Computed values

According to r²SCAN, the Vac_{N} (q = 0) defect in cubic TlCa3N (Pm-3m, No. 221) (40-atom simulation cell) has a density of states within about 0.4 eV of the Fermi energy of 0.649 states/eV per atom. According to HSE, a tetragonal AlPd7Ge2(100) slab (I4/mmm, No. 139) (film 8.0 angstroms in thickness) has a work function φ of 4.68 eV.